With r2SCAN, we obtain for a Ga atom (bonded to 4 O; 3.02 Å from the defect) at interstitial H (charge -1; as a hydroxyl; nearest metals Ga at 2.6 Å, Ga at 2.7 Å, In at 2.9 Å, Ga at 3.0 Å and Ga at 3.4 Å) in amorphous InGaZnO4 (remark: not checked against measurements; a learned potential made the glass; metals trap two of the electrons, and in HSE06 such forms are almost never as stable as charge +1; includes a lasting rearrangement of the glass; without the cell's charged background, about 0.2 eV higher per unit of positive charge; with the core hole its sign may differ) a ΔE_B(Ga 1s, initial state) with respect to the pristine-film Ga average of 0.32 eV and an initial-state Ga 1s core-level binding energy shift relative to the same atom in the defect-free structure of 0.08 eV.
With r2SCAN, we obtain for c-SrTiO3:F (Pm-3m) with F_O on 2.08% of O sites, 1.0×10²¹ cm⁻³ (non-SOC calculation, ordered array of neutral impurities, host at its undoped r2SCAN lattice constants) (remark: not checked against measurements; forms that distort the whole host were lower) an E_F − E_C (undoped host with the same number of electrons in jellium) of 0.153 eV.